First-principles data

AM05 predicts that zinc-site gold (AuZn) in Y4Ag3Zn [No. 123] (1 in 4) (remark: doubtful: it includes the strain energy of another functional's geometry) has a substitutional energy of -0.94 eV.

r²SCAN+SOC predicts that the (10-10) surface of Sc3Pt3CuGe2 [P-62m] (11.4 Å film) has a calculated band-gap energy of 0.00 eV.

r²SCAN gives the MgPt2Si2 (010) surface [No. 12] (3.4 Å film) a surface formation energy of 1.93 J/m^2.

HSE06 gives K2TiF5 [No. 71] a volume of 17.4 Å³ per atom.

In experiments on Pd2Si (P-62m), the work function is 5.1 eV (approximate mid-value of reported values). r²SCAN predicts that the (100) surface plane of palladium silicide (Pd2Si) [No. 129] (5.6 Å film) has an E_vac − E_F of 4.57 eV.

HSEsol gives the MgHgZn2S4 (11-20) surface [No. 160] (5.9 Å film) a VBM depth below vacuum of 6.61 eV.

PET-OMat-S (machine-learned potential) predicts that a neutral calcium-site vacancy (VCa) in CaPdIn5 [No. 123] (28-atom cell, from the pure elements) has an E_f of 1.66 eV.

PBEsol predicts that MgZn3STe3 [No. 38] has a length of lattice vector a of 4.229 angstrom, a lattice parameter b of 8.477 angstrom, a unit cell dimension c of 11.99 angstrom, a density of 4.907 g/cm3, a mean nearest-neighbour distance of 2.531 angstrom and an average nearest-neighbor distance around Zn (CN = 4) of 2.575 angstrom.